Computed values

Crystal, Symmetry, Case, experiment, Method, Remark, Result
B2AsP, "Pmc21, No. 26", -, -, RPA@r²SCAN, -, energy of mixing from BP and BAs in the P63mc structure 11.12 meV/atom
LuY4, I4/m, on the lattice of LaY4, -, r²SCAN, -, mean distance to the nearest neighbour 3.620 Å; mean distance from the Lu site to its 12 nearest neighbours 3.636 Å
Ag2CdGeS4, I-42m, -2% uniaxial strain along [100], "unstrained Ag2CdGeS4 (orthorhombic, Pna2_1, Pna21): band gap = 2.32 eV", r²SCAN, -, calculated band gap 0.9 eV
Na2RuClBr5, I4mm, -, -, PET-OMat-S (machine-learned potential), -, formation energy -1.0 eV per atom
RbZnAs, "P63/mmc, No. 194", -, -, PBEsol, doubtful: the gap is so narrow that the bands may be inverted, mean electron effective mass 0.04 electron masses
SrLaAg2Sb2, "P-3m1, No. 164", -, -, HSE06, -, density of states within about 0.2 eV of the Fermi level 0.312 states/eV per atom
Ba2ZnSeO6, "Fm-3m, No. 225", -, -, HSE06, -, calculated band gap 1.5 eV
SrCuAsF, P4/nmm, -, -, PET-MAD-S 1.6 (machine-learned potential), -, formation energy -2.0 eV per atom
SrHfV2O8, C2/m, "+1.5% uniaxial strain along [001], other dimensions held", -, BLYP+U, -, calculated band gap 3.3 eV
AgSc2AsSe2, "I-4m2, No. 119", +3% strain applied along the [100] axis, -, vdW-DF3-opt2, -, "energy relative to the unstrained cell 1.679 meV/atom; uniaxial stress, positive in tension 0.629 GPa"
vanadium oxyphosphate (VPO5), "P4/nmm, No. 129", -, -, PET-OMat-S+D3(BJ) (machine-learned potential), without LO-TO splitting, highest zone-center phonon frequency 1091 cm⁻¹
Na2AuCoO4, "Pm, No. 6", -, -, r²SCAN, -, volume 14 Å³ per atom
CaF2-type platinum dialuminide, -, -1.2% strain applied along the [111] axis, -, SevenNet-l3i5 (machine-learned potential), -, "energy relative to the unstrained cell 0.427 meV/atom; uniaxial stress, positive in tension -0.673 GPa"
ordered LaHg0.75Zn0.25, "P4/mmm, No. 123", at 8 gigapascals, -, PBEsol, without LO-TO splitting, highest zone-center phonon frequency 147 cm⁻¹
BaRuAs, "P4/nmm, No. 129", -, -, LDA, -, density of states within about 0.2 eV of the Fermi level 0.676 states/eV per atom
HfNi5Al4, P4/mmm, -, -, optB88-vdW, -, density of states within about 0.2 eV of the Fermi level 0.599 states/eV per atom
ferroelectric lithium tantalate, -, -, smallest direct gap = 4.9 eV (298 K), HISS, -, calculated smallest direct gap 6.282 eV
Zr2N2Se, P63/mmc, at 4 GPa, -, LDA, without LO-TO splitting, highest zone-center phonon frequency 649 cm⁻¹
Ru2Ni2GeSi, "P4mm, No. 99", -, -, PBEsol, -, lowest optical phonon at the zone centre (negative if imaginary) 112.0 cm⁻¹
sanmartinite (zinc tungstate), -, +2.4% axial strain along [001] at fixed cross-section, unstrained ZnWO4 (P2/c): refractive index = 2.2, PBEsol, -, lowest optical phonon at the zone centre (negative if imaginary) 80.63 cm⁻¹; mean electronic relative permittivity 5.415; long-wavelength refractive index (mean over directions) 2.327
AgCu2AsTe4, "I-42m, No. 121", biaxially strained by +1.6% in the (001) plane, -, PBEsol, without LO-TO splitting, highest zone-center phonon frequency 192 cm⁻¹
CaSn3Te4, "Pm-3m, No. 221", -, -, LDA, -, shear modulus (Hill average) 27.21 GPa; Young's modulus (Hill average) 69.19 GPa; highest zone-centre vibration of the computed cell 176.3 cm⁻¹; Poisson's ratio (Hill average) 0.271; longitudinal speed of sound in a polycrystal 3.745 km/s; transverse speed of sound in a polycrystal 2.098 km/s
WPt5, R32, -, -, EAM (force field), -, volume 16 Å³ per atom
MgCd2ZnSe4, "P3m1, No. 156", -, -, r²SCAN, -, mean electron effective mass 0.13 electron masses